{"compound": "rhombohedral Cr2 O8 Sr3", "space_group": "R-3m, No. 166", "method": "DFT (r2SCAN)", "remark": "doubtful: differences from other cells or methods may come from unequal k-meshes, smearings or other settings", "maximum site-projected spin moment [μ_B]": 0.857}
{"compound": "rhombohedral In6 O12 Re1", "space_group": "R-3, No. 148", "method": "DFT (LDA)", "maximum site-projected spin moment [μ_B]": 0.570}
{"compound": "orthorhombic Au1 Cs1 Se3 U1", "space_group": "Cmcm, No. 63", "method": "HISS", "maximum site-projected spin moment [μ_B]": 1.941}
{"compound": "hexagonal Cs1 I3 Ni1(10-10) surface", "space_group": "P6_3/mmc, No. 194", "system": "slab thickness = 20.5 Å", "method": "HSEsol", "remark": "not the ground state", "maximum site-projected spin moment [μ_B]": 1.545}
{"compound": "monoclinic Cl6 Mg1 Mn1 Rb1(100) surface", "space_group": "C2, No. 5", "system": "slab thickness = 13.0 Å", "method": "hybrid DFT (HSE06)", "maximum site-projected spin moment [μ_B]": 3.851}
{"compound": "tetragonal Ce1 Co2 Ge2", "space_group": "I4/mmm, No. 139", "method": "DFT (PBEsol)", "maximum site-projected spin moment [μ_B]": 0.410}
{"compound": "CrPd2O6", "space_group": "C2/m", "system": "sheet, 3 layers", "method": "N12", "maximum site-projected spin moment [μ_B]": 1.963}
{"compound": "tetragonal B2 Cu2 O6 Sr1", "space_group": "I4/mcm, No. 140", "system": "Ge-on-B substitution (Ge_{B}), site fraction 1/8", "method": "DFT (r2SCAN)", "remark": "not the ground state", "maximum site-projected spin moment [μ_B]": 0.784}
{"compound": "trigonal Cl6 Cr1 Na1 Tl2(10-10) surface", "space_group": "P-3m1, No. 164", "system": "slab thickness = 11.9 Å", "method": "TASK", "maximum site-projected spin moment [μ_B]": 3.191}
{"compound": "trigonal Cl6 Mn1 Ni1", "space_group": "P-31m, No. 162", "method": "mTASK", "maximum site-projected spin moment [μ_B]": 3.458}
{"compound": "tetragonal Cr2 Sn1 Te4", "space_group": "I4_1/amd, No. 141", "method": "AM05", "maximum site-projected spin moment [μ_B]": 3.243}
{"compound": "Pt3 S3 Se7 V2", "system": "atomically thin sheet", "method": "DFT (r2SCAN)", "maximum site-projected spin moment [μ_B]": 1.265}